DFT results

| Compound | Space group | Case | Functional | Remark | Result |
|---|---|---|---|---|---|
| titanium mononitride (TiN) | Fm-3m, cubic | under a constant hydrostatic pressure of 8 GPa, in shear on (110) along [1-10], other stresses relaxed, stress and strain counted from the hydrostatic state | r2SCAN | - | lowest Christoffel eigenvalue ρv² over all propagation directions at 10.5% shear strain 128.5 GPa |
| tungsten (W) | Im-3m, cubic | in shear on (110) along [1-11], other stresses relaxed | r2SCAN | - | lowest Christoffel eigenvalue ρv² over all propagation directions at 17.5% shear strain 0.1 GPa |
| copper (Cu) | Fm-3m, cubic | under a constant hydrostatic tension of 2 GPa, in tension along [100], other stresses relaxed, stress and strain counted from the hydrostatic state | r2SCAN | - | stiffness of the softest long-wavelength acoustic mode at a tensile strain of 10% -1.5 GPa |
| MoSi2 | I4/mmm | C11b structure, in biaxial tension in (110), equal strains in the plane, free along its normal | r2SCAN | past the first instability in r2SCAN | smallest elastic wave modulus when biaxially strained by 10% 80.9 GPa; smallest elastic wave modulus when biaxially strained by 12% 45.5 GPa |